[r²SCAN+rVV10] hydroxylated monoclinic HfO₂(1̄11) with terminal and bridging OH densities of 2.3 and 2.3 nm⁻² respectively, band of the symmetric C-H stretch of CH3 bonded to C (one mode per cell) at the reacting site after the step O-H* + AlEt3 → O-AlEt2* + C2H6, in-plane cell area of 1.3 nm² (remark: not checked against measurements; the product may have lower forms): surface-normal component of the infrared intensity per cell = 11 km/mol
[DFT-PBEsol] OH-terminated α-cristobalite SiO₂(101) with 4.9 single Si-OH groups per nm², band of the O-H stretch of hydrogen-bonded OH bonded to Si (the lower in wavenumber of 2 such; one mode per cell) at the reacting site after the step Sn-O-H* + HfCl4 → Sn-O-HfCl3* + HCl (earlier: SnCl4 binds at O-H and loses Cl as HCl, then H2O replaces the grafted group's Cl with OH, releasing HCl (three times)), in-plane cell area of 1.6 nm² (remark: not checked against measurements; the product may have lower forms; rough, from few k-points): sum of the two in-plane components of the infrared intensity per cell = 1200 km/mol
[r²SCAN+rVV10] α-Al₂O₃(0001) (hydroxylated, bridging OH: 15.3 nm⁻²), band of the bend of OH bonded to two Al and Hf (the higher in wavenumber of 2 such; one mode per cell) at the reacting site after the step O-H* + O-Hf(OH)3* → (O)2Hf(OH)2* + H2O (earlier: HfCl4 binds at O-H and loses Cl as HCl, then H2O replaces the grafted group's Cl with OH, releasing HCl (three times)), in-plane cell area of 1.4 nm² (remark: not checked against measurements; the product may have lower forms): surface-normal component of the infrared intensity per cell = 34 km/mol
[DFT-PBEsol] clean (0001) surface of ruthenium, band of the rock of CH2 bonded to C and three Ru (one mode per cell) at the reacting site before the step ZnEt* → Zn* + Et* (earlier: ZnEt2 dissociates at its bond to Et), in-plane cell area of 1.0 nm² (remark: not checked against measurements): surface-normal component of the infrared intensity per cell = 0.0 km/mol
[rev-vdW-DF2] β-Si₃N₄(0001) with NH₂ and NH coverages of 6.0 and 6.0 nm⁻², band of the antisymmetric Si-N stretch of NH bonded to two Si (one mode per cell) at the reacting site before the step N-H* + Hf(NEtMe)4 → N-Hf(NEtMe)3* + HNEtMe, in-plane cell area of 1.5 nm² (remark: not checked against measurements; less sure, as it couples to atoms that were held): surface-normal component of the infrared intensity per cell = 3.2 km/mol
[r²SCAN+rVV10] In₀.₅Ga₀.₅P(001)-(2×2):H, band of the bend of PH bonded to Ga, In and P (the lower in wavenumber of 2 such; one mode per cell) at the reacting site before the step Zn(CH3)2(g) + H* → ZnCH3* + CH4(g) (at a surface P atom; with one H on each dimer), in-plane cell area of 1.3 nm² (remark: not checked against measurements): surface-normal component of the infrared intensity per cell = 0.0 km/mol
[DFT-PBEsol] (2×1) phase of Cl-covered Si(001), band of the symmetric Si-Cl stretch of Cl bonded to Si (mixed with the Ge-Si stretch of Si bonded to three Cl and Ge; one mode per cell) at the reacting site after the step SiCl2(g) + Cl* → SiCl3* (at a surface Ge atom next to Ge), in-plane cell area of 2.4 nm² (remark: not checked against measurements; the product may have lower forms): surface-normal component of the infrared intensity per cell = 19 km/mol
[rev-vdW-DF2] clean (0001) surface of cobalt, band of the C-C stretch of CH bonded to two C (mixed with the bend of CH bonded to two C and Co; the highest in wavenumber of 4 such; 2 modes per cell) at the reacting site after the step aniline → NHPh* + H* (aniline dissociates at a bond to H), in-plane cell area of 0.8 nm² (remark: not checked against measurements; the product may have lower forms): surface-normal component of the infrared intensity per cell = 0.8 km/mol
[rev-vdW-DF2] clean (110) surface of molybdenum, band of the symmetric C-H stretch of CH3 bonded to In (one mode per cell) at the reacting site after the step InMe3 → InMe2* + Me*, in-plane cell area of 1.1 nm² (remark: not checked against measurements; the product may have lower forms): surface-normal component of the infrared intensity per cell = 6.3 km/mol
[rev-vdW-DF2] amorphous InGaZnO₄ with a surface OH density of 6.9 nm⁻², band of the bend of OH bonded to two Zn (the higher in wavenumber of 2 such; one mode per cell) at the reacting site after the step O-H* + O-AlMe2* → (O)2AlMe* + CH4 (earlier: AlMe3 monomer binds at O-H and loses Me as CH4), in-plane cell area of 1.2 nm² (remark: not checked against measurements; one small patch, and a learned potential made the glass; the product may have lower forms): surface-normal component of the infrared intensity per cell = 4.8 km/mol
[DFT-PBEsol] clean (111) surface of iridium, band of the C-C stretch of CH bonded to two C and Ru (the lower in wavenumber of 2 such; one mode per cell) at the reacting site after the step RuCp2 → Ru(C5H5)* + C5H5*, in-plane cell area of 1.0 nm² (remark: not checked against measurements; the product may have lower forms): surface-normal component of the infrared intensity per cell = 5.2 km/mol